Computed values

DFT-r2SCAN predicts that MnCaO2 (R-3m, no. 166) has a density of 4.33 g/cm3, a signed distance to the hull of all other phases (positive above) of 50 meV atom⁻¹ and a cohesive energy of 5.26 eV/atom. DFT-r2SCAN predicts that ZnTaReON3 (P-4m2) has a density of 10.23 g/cm3, a signed distance to the hull of all other phases (positive above) of 37 meV atom⁻¹ and a cohesive energy of 5.85 eV/atom. DFT-r2SCAN predicts that V17Si40 (P1, no. 1) has a density of 4.46 g/cm3, a signed distance to the hull of all other phases (positive above) of 78 meV atom⁻¹, a cohesive energy of 5.01 eV/atom and a DOS at the Fermi level of 0.51 per eV per atom. DFT-r2SCAN predicts that BiSc3As (Pnma, no. 62) has a density of 6.01 g/cm3, a signed distance to the hull of all other phases (positive above) of 65 meV atom⁻¹, a cohesive energy of 4.43 eV/atom and a DOS at the Fermi level of 0.68 per eV per atom. DFT-r2SCAN gives TiNi14Si (Amm2) a density of 8.61 g/cm3, a signed distance to the hull of all other phases (positive above) of 107 meV atom⁻¹, a cohesive energy of 4.77 eV/atom and a DOS at the Fermi level of 1.06 per eV per atom. DFT-PBEsol predicts that OsNi24Si7 (Pm-3m, no. 221) has a density of 8.87 g/cm3 and a DOS at the Fermi level of 0.67 per eV per atom. DFT-r2SCAN gives In2Au11Ag7 (P-3m1, no. 164) a density of 14.72 g/cm3, a signed distance to the hull of all other phases (positive above) of 43 meV atom⁻¹, a cohesive energy of 3.20 eV/atom and a DOS at the Fermi level of 0.29 per eV per atom. DFT-r2SCAN gives In2Sc3N2 (P-3m1, no. 164) a density of 5.73 g/cm3, a cohesive energy of 5.13 eV/atom and a DOS at the Fermi level of 0.285 per eV per atom. DFT-r2SCAN predicts that Ca2La2MgC9 (Pn-3m) has a density of 4.00 g/cm3, a signed distance to the hull of all other phases (positive above) of 39 meV atom⁻¹ and a cohesive energy of 6.09 eV/atom. DFT-PBEsol gives Ho2NaRbO4 (P-6m2, no. 187) a density of 6.82 g/cm3. r2SCAN+rVV10 predicts that In2AuPdRh (P2/m, no. 10) has a density of 12.51 g/cm3, a signed distance to the hull of all other phases (positive above) of 22 meV atom⁻¹, a cohesive energy of 4.31 eV/atom and a DOS at the Fermi level of 0.39 per eV per atom. DFT-r2SCAN gives AuTi2N (P4/nmm, no. 129) a density of 9.51 g/cm3, a signed distance to the hull of all other phases (positive above) of 86 meV atom⁻¹, a cohesive energy of 5.57 eV/atom and a DOS at the Fermi level of 0.46 per eV per atom. DFT-r2SCAN gives Sn8Pd40VSc7 (I4/mmm, no. 139) a density of 9.71 g/cm3, a cohesive energy of 4.65 eV/atom and a DOS at the Fermi level of 0.218 per eV per atom. r2SCAN+rVV10 predicts that Os2WAl (Fm-3m) (no spin) has a density of 17.21 g/cm3, a cohesive energy of 7.50 eV/atom and a DOS at the Fermi level of 0.659 per eV per atom. DFT-r2SCAN gives BeFe4As2 (I4/mcm, no. 140) a density of 7.14 g/cm3, a signed distance to the hull of all other phases (positive above) of 23 meV atom⁻¹, a cohesive energy of 4.12 eV/atom and a DOS at the Fermi level of 0.53 per eV per atom. DFT-r2SCAN gives Zr8PdP4Se8 (R-3m, no. 166) a density of 5.80 g/cm3, a signed distance to the hull of all other phases (positive above) of 34 meV atom⁻¹, a cohesive energy of 5.45 eV/atom and a DOS at the Fermi level of 0.37 per eV per atom. r2SCAN+rVV10 predicts that GeH6C2P2O6 (P63, no. 173) has a density of 2.28 g/cm3, a signed distance to the hull of all other phases (positive above) of -2 meV atom⁻¹ and a cohesive energy of 4.64 eV/atom. r2SCAN+rVV10 predicts that InAlSe2 (C2/c) has a density of 4.47 g/cm3, a signed distance to the hull of all other phases (positive above) of 76 meV atom⁻¹ and a cohesive energy of 3.71 eV/atom. rev-vdW-DF2 predicts that RhIn3S6 (Fdd2, no. 43) has a density of 4.90 g/cm3 and a signed distance to the hull of all other phases (positive above) of 62 meV atom⁻¹. DFT-r2SCAN gives SnPO4F (P4/n, no. 85) a density of 4.67 g/cm3, a signed distance to the hull of all other phases (positive above) of -6 meV atom⁻¹ and a cohesive energy of 4.99 eV/atom. DFT-r2SCAN predicts that Zn3Ni2La (Amm2, no. 38) has a density of 7.74 g/cm3, a signed distance to the hull of all other phases (positive above) of 54 meV atom⁻¹, a cohesive energy of 3.26 eV/atom and a DOS at the Fermi level of 0.89 per eV per atom. In experiments on CoSi (P213), the density is 6.58 g/cm³. DFT-r2SCAN gives cobalt monosilicide (CoSi) (Pnma, no. 62) a density of 6.29 g/cm3, a signed distance to the hull of all other phases (positive above) of 53 meV atom⁻¹ and a cohesive energy of 5.12 eV/atom. vdW-DF-cx gives SbSeO3F3 (C2/m, no. 12) a density of 3.93 g/cm3 and a signed distance to the hull of all other phases (positive above) of -6 meV atom⁻¹. r2SCAN+rVV10 predicts that Ga2Ni3La5Si3IF (R3m, no. 160) has a density of 6.10 g/cm3, a signed distance to the hull of all other phases (positive above) of 57 meV atom⁻¹, a cohesive energy of 5.08 eV/atom and a DOS at the Fermi level of 0.60 per eV per atom.